First-principles data

Sb dopant replacing Si at the Frank partial bounding an intrinsic stacking fault in silicon (Si) [Fd3̄m] (Burgers vector 1/3⟨111⟩, line along ⟨110⟩, fault plane (111), core structure: 5/7 ring, with every atom fourfold, one defect per 15.4 Å of line) was studied in HSE06 on r2SCAN geometries (remark: the same calculation in r2SCAN missed its lab check), where its defect–dislocation interaction energy, attraction counted as positive, Fermi energy 0.17 eV above the valence band edge equals 0.46 eV and its defect–dislocation interaction energy, attraction counted as positive, Fermi energy 0.92 eV above the valence band edge equals 0.47 eV.